Computed values

crystal	symmetry	system	method	remark	result
hexagonal gallium mononitride	-	P substitutional on N next to the N vacancy, charge 0, spin 1/2, about Cs symmetry, nucleus: Ga with 2 N at 1.96 Å, 1 P at 2.26 Å and 1 Ga at 2.65 Å, 3.15 Å from the atom with the most spin	PBEsol on HSE06 geometries	-	CQ(⁶⁹Ga) 14.8 MHz; Voronoi spin population of the atom 0.132 electrons
indium gallium zinc oxide	P2/m	N substitutional on O next to a N substitutional on O, Ga and Zn ordered in rows, charge +3, spin 1/2, on the O site with 2 Ga and 2 Zn at a mean 1.99 Å and the O site with 1 Ga and 3 In at a mean 2.15 Å, about Cs symmetry, nucleus: Ga with 3 O at 1.80 to 1.83 Å and 1 N at 1.98 Å, 2.47 Å from the atom with the most spin	r2SCAN on HSE06 geometries	the sign means little, as η is near 1	CQ(⁶⁹Ga) 40.4 MHz